DFT results

Task: estimate the PBE+D3(BJ) result for the In2GaP3 (100) surface [I-4m2, No. 119] (6.1 Å film).
Answer: IP 5.20 eV

Q: What does PBE give for the GeSiO4 (100) surface [Cmmm, No. 65] (15.3 Å film)?
A: The average nearest-neighbor distance ⟨dNN⟩ is 1.796 angstrom, the z_max − z_min of the slab's atomic positions is 14.86 angstrom and the smallest interatomic separation is 1.701 angstrom.